Calculated properties

| Crystal | Symmetry | Case | Theory | Surface formation energy [J m-2] |
|---|---|---|---|---|
| scheelite-type CaMoO4 | I41/a | (001) surface | r2SCAN | 0.6 |
| Mo2 O11 Pb1 Se2(100) | P$\bar{1}$ | - | r2SCAN | 0.1 |
| Ge1 Hg2 Te4(001) | I$\bar{4}$2m | - | r2SCAN+rVV10 | 0.3 |
| Ge1 Ni2 Sc6(100) | Immm | spin-unpolarized | r2SCAN | 1.4 |